Calculated properties

Crystal & Space group & Case & Theory & Remark & Formation energy (E$_{F}$ = E$_{g}$/2) [eV] & Stable charge state q at midgap E$_{F}$ [e] \\
\hline
GaAl$_{3}$P$_{4}$ & P$\bar{4}$3m & substitutional Ba impurity at the Ga site (Ba$_{Ga}$), an ordered alloy, with the pure elements as reservoirs & r2SCAN with HSE06 band edges & not converged with the cell's size; not checked against measurements & 2.10 & -1 \\